{"formula": "Nb3Rh", "sg": "Fm-3m", "xc": "hybrid DFT (HSE06)", "electronic DOS in a window of about ±0.2 eV centered on the Fermi energy [states/eV per atom]": 0.435}
{"formula": "InBiO4", "sg": "P2/c", "case": "+1.5% biaxial strain in the (001) plane", "xc": "DFT (PBEsol)", "volume per atom [Å3/atom]": 13.3}
{"formula": "In3GaAs3Sb", "sg": "Pm", "case": "+1.5% uniaxial strain along [001]", "xc": "DFT (PBEsol)", "volume per atom [Å3/atom]": 28.5}
{"formula": "AgSnBr₃", "sg": "P1, No. 1", "xc": "DFT (PBEsol)", "remark": "doubtful", "CBM effective mass [m0]": 0.47}
{"formula": "Cr₂InB", "sg": "P6₃/mmc, No. 194", "xc": "DFT (PBEsol)", "second-order elastic constant C13 [GPa]": 112.8, "second-order elastic constant C33 [GPa]": 279.5, "second-order elastic constant C44 [GPa]": 121.0, "largest atomic spin magnetic moment [μ_B]": 0.306, "VRH Poisson's ratio": 0.240, "longitudinal wave velocity of the polycrystalline aggregate [km/s]": 6.317}
{"formula": "Cd₄ZnSeTe₄", "sg": "I4̄m2, No. 119", "case": "-2.25% (001) biaxial strain", "xc": "PET-MAD-S 1.6 (machine-learned potential)", "remark": "without LO-TO splitting", "highest optical phonon frequency at Γ [1/cm]": 193}
{"formula": "Bi₂Sb₄O₈S", "sg": "P1̄, No. 2", "xc": "hybrid DFT (HSE06)", "unit-cell parameter a [Å]": 6.912, "b [Å]": 7.383, "unit-cell parameter c [Å]": 7.856, "crystal density [g/cm3]": 5.434, "mean nearest-neighbour distance [Å]": 2.024}
{"formula": "MnHgSe2", "sg": "R-3m", "xc": "DFT (r2SCAN)", "frequency of the lowest Γ-point optical mode (negative values denote imaginary frequencies) [1/cm]": 11.48}
{"formula": "Al₄GeO₈", "sg": "C2/m, No. 12", "case": "under uniaxial strain of +2% in the [100] direction", "xc": "DFT (PBEsol)", "frequency of the lowest Γ-point optical mode (negative values denote imaginary frequencies) [1/cm]": 165.8, "average electronic part of the relative permittivity": 3.255, "n_avg (long-wavelength limit, mean over directions)": 1.804}
{"formula": "CsNaPdH₂", "sg": "R3m, No. 160", "xc": "N12", "formation energy per atom [eV/atom]": -0.01}
{"formula": "RbKAuP", "sg": "P2₁/m, No. 11", "xc": "DFT (PBEsol)", "remark": "doubtful", "static dielectric constant": 13.2}
{"formula": "Hf₅Hg", "sg": "P4/mmm, No. 123", "xc": "DFT-LDA", "formation energy per atom [eV/atom]": -0.08}
{"formula": "Ca₂ScSe₃", "sg": "Immm, No. 71", "case": "lattice fixed to that of Ca₂LaSe₃", "xc": "DFT-LDA", "electronic DOS in a window of about ±0.2 eV centered on the Fermi energy [states/eV per atom]": 0.542}
{"formula": "AuAlSe2", "sg": "R-3m", "xc": "hybrid DFT (HSE06)", "formation energy per atom [eV/atom]": -0.65}
{"formula": "CsAgCdSe2", "sg": "Cmme", "xc": "DFT (PBEsol)", "hole effective mass (harmonic mean over directions) [m0]": 0.702, "G_VRH [GPa]": 8.30, "Hill-averaged Young's modulus [GPa]": 21.79, "highest Γ-point phonon frequency of the simulation cell [1/cm]": 244.3, "VRH Poisson's ratio": 0.313, "longitudinal wave velocity of the polycrystalline aggregate [km/s]": 2.313}
{"formula": "MnGaGe", "sg": "P4/nmm, No. 129", "case": "-3.6% (100) biaxial strain", "xc": "DFT-LDA", "net magnetization [μ_B/atom]": 0.55, "experimental value": "unstrained MnGaGe (Cu2Sb type, P4/nmm): saturation moment per atom = 0.553 μB"}
{"formula": "Li₂PdGa", "sg": "F4̄3m, No. 216", "xc": "DFT (PBEsol)", "λ": 0.405, "mean free path of electrons at 300 K [nm]": 10.19}
{"formula": "Fe6AlGaSi4", "sg": "I4/mmm", "xc": "WC", "electronic DOS in a window of about ±0.4 eV centered on the Fermi energy [states/eV per atom]": 0.634}
{"formula": "YCuP", "sg": "P6̄m2, No. 187", "xc": "SevenNet-0 (machine-learned potential)", "formation energy per atom [eV/atom]": -0.99}
{"formula": "In₄PbGe₃Te₄", "sg": "Cm, No. 8", "xc": "DFT-LDA", "remark": "doubtful: it includes the strain energy of another functional's geometry", "alloy formation enthalpy from the R3̄m parent compounds InGeTe and InPbTe [meV atom⁻¹]": -1.465}
{"formula": "Zn2SiO4-III", "sg": "Pnma", "case": "+1% biaxial strain in the (010) plane", "xc": "rigid-ion Morse (force field)", "strain-induced change in total energy [meV atom⁻¹]": 0.878, "mean in-plane normal stress in the tension-positive convention [GPa]": 1.179}
{"formula": "RuCuAl₂", "sg": "Fm3̄m, No. 225", "xc": "PET-OMAD-S (machine-learned potential)", "formation energy per atom [eV/atom]": -0.42}
{"formula": "Ag₂Zn₂AlGaTe₆", "sg": "P1, No. 1", "xc": "DFT (r2SCAN)", "volume per atom [Å3/atom]": 30.0}
{"formula": "Y₂Mn₄SnSi₃", "sg": "Amm2, No. 38", "xc": "PBEsol+DMFT", "maximum dynamically screened moment of a d shell in the paramagnetic state [μ_B]": 2.340, "maximum equal-time d-shell moment [μ_B]": 2.864}
{"formula": "Mg₂AuGaS₄", "sg": "I4̄2m, No. 121", "xc": "HLE16", "calculated electronic band gap [eV]": 2.65}
{"formula": "Sr₂RhAuN", "sg": "P4/mmm, No. 123", "xc": "hybrid DFT (HSE06)", "remark": "doubtful: it includes the strain energy of another functional's geometry", "formation energy per atom [eV/atom]": -0.65}
{"formula": "Al3Ga2PAs4", "sg": "Imm2", "case": "at 2 GPa", "xc": "hybrid DFT (HSE06)", "volume per atom [Å3/atom]": 21.9}
{"formula": "NiSn₂", "sg": "Pnnm, No. 58", "xc": "hybrid DFT (HSE06)", "remark": "doubtful: it relaxed to a cell whose proportions differ from the given one's by over 8%", "volume per atom [Å3/atom]": 20.4}
{"formula": "K₂CaSnGeS₄", "sg": "Cm, No. 8", "xc": "DFT (PBEsol)", "Debye temperature from elastic constants [K]": 217.8}
{"formula": "vacancy-ordered double perovskite cesium hexabromozirconate", "sg": "Fm3̄m, No. 225", "case": "lattice fixed to that of Rb₂ZrBr₆", "xc": "DFT (r2SCAN)", "static dielectric constant": 6.3}
{"formula": "LaRh₂Zn₄", "sg": "I4/mmm, No. 139", "xc": "MACE-MPA-0 (machine-learned potential)", "formation energy per atom [eV/atom]": -0.42}
{"formula": "RuTiAl", "sg": "I4mm, No. 107", "case": "sheared by +6.75% between the [110] and [001] axes", "xc": "HSE12", "calculated electronic band gap [eV]": 0.00}